Calculated properties

Q: What does r2SCAN meta-GGA give for a (001)-oriented Ir2Pt3P10 surface [P21/c]?
A: The surface energy is 1.8 J/m2.

Q: What does r2SCAN meta-GGA give for Rb2Zn3Sn2Sb6 [I-43m]?
A: The volume is 30 Å³/atom.

Q: What does r2SCAN meta-GGA give for a (0001)-oriented LaBeSi surface [P63/mmc]?
A: The surface energy is 1.5 J/m2.

Q: What does r2SCAN meta-GGA give for Th2Ni2InBi [I-42d]?
A: The formation energy is -0.6 eV/atom.

Task: estimate the r2SCAN+rVV10 result for TlMg2SbO6 [R3].
Answer: bulk modulus 152 GPa

Task: estimate the MPB, on r2SCAN with the gap of HSE06 result for BeSiS3 [Cmc21].
Answer: shortest wavelength at which a waveguide's dispersion is anomalous 641 nm

Task: estimate the r2SCAN+rVV10 result for a (140)-oriented TlGeTe2 surface [P21/c] (remark: may be polar).
Answer: surface energy 0.3 J/m2

Q: What does r2SCAN+rVV10 give for rock-salt calcium polonide?
A: The theoretical least direct gap is 2.48 eV.